Simulation summary

Within Boltzmann equation in r2SCAN, pyrochlore Tb2Ti2O7 is found to have a mean relative phonon linewidth at 300 K (BTE, r2SCAN) of 19.40 %.
Within Boltzmann equation in r2SCAN+rVV10, Tl2GeSe3 in P-1 is found to have a mean relative phonon linewidth at 300 K (BTE, r2SCAN) of 11.40 %.
Within Boltzmann equation in r2SCAN+rVV10, AgCdInPo3 in Cm is found to have a mean relative phonon linewidth at 300 K (BTE, r2SCAN) of 9.83 %.
Pm2SiO4Se in No. 57 (temperature: 300) was studied in Boltzmann equation in r2SCAN, where its mean relative phonon linewidth at 300 K (BTE, r2SCAN) equals 1.62 % and its proportion of κL due to wave-like phonon tunnelling at 300 K (Boltzmann equation, r2SCAN) equals 9.86 %.
Within Boltzmann equation in r2SCAN, Mg4TeS3 in No. 221 is found to have a mean relative phonon linewidth at 300 K (BTE, r2SCAN) of 35.78 %.
Within Boltzmann equation in r2SCAN+rVV10, Ca2BN in No. 62 (temperature: 300, grain: 20) is found to have a mean relative phonon linewidth at 300 K (BTE, r2SCAN) of 6.47 % and a proportion of κL due to wave-like phonon tunnelling at 300 K (Boltzmann equation, r2SCAN) of 6.58 %.
Within Boltzmann equation in r2SCAN+rVV10, La3CuCl3 in No. 221 is found to have a mean relative phonon linewidth at 300 K (BTE, r2SCAN) of 15.18 %.
Within Boltzmann equation in r2SCAN, Cu6ZnFe2Si3S12 in No. 82 is found to have a mean relative phonon linewidth at 300 K (BTE, r2SCAN) of 2.62 %.